| compound | system | functional | remark | nuclear quadrupole coupling constant C_Q of ¹⁷O [MHz] |
|---|---|---|---|---|
| melt-quenched amorphous InGaZnO4 (quench rate 3 K/ps) | O atom (bonded to 2 In and 1 Ga; 2.29 Å from the defect) at an O vacancy (charge +2; the missing O was bonded to 3 In and 1 Zn; nearest metals In at 2.2 Å, In at 2.3 Å, In at 2.6 Å, Zn at 2.7 Å and Ga at 3.1 Å) | HSE06 on r2SCAN geometries | such values missed their lab check; a learned potential made the glass | 6.21 |